DFT results

crystal & space group & case & functional & remark & result \\
\hline
monoclinic Mo$_2$Ni$_2$Ge$_3$Si & Pm & - & r²SCAN & - & D$_{calc}$ 7.847 g/cm3; mean nearest-neighbour (NN) spacing 2.402 Å; lattice parameter a 5.505 Å; unit-cell edge length b 3.284 Å; c lattice constant 6.499 Å; β (conventional cell) 90.64 deg \\
orthorhombic W$_2$IrRh$_3$Al$_2$ & Amm2 & - & PBEsol & - & volume per atom 13.8 Å³ per atom \\
trigonal Co$_2$Al$_2$Ge & P-3m1 & - & PBEsol+DMFT & - & largest local d moment surviving at long times in the paramagnet 0.121 μ_B; largest unscreened (instantaneous) d-shell local moment 1.330 μ_B; m*/m$_{band}$ 1.296 \\
monoclinic Sr$_2$CoN$_2$O$_8$ & C2/m & at 8 GPa & r²SCAN & doubtful: differences from other cells or methods may come from unequal k-meshes, smearings or other settings & magnetization M 0.08 μB per atom \\